Computed values

We ran r2SCAN, with independent particles on MgCu2-type ZrW2 and found that its extinction coefficient k of the film at 193 nm is 2.97, its film refractive index at 193 nm is 1.77 and its thickness giving an optical density (OD) of 3 at a wavelength of 193 nm is 36 nm.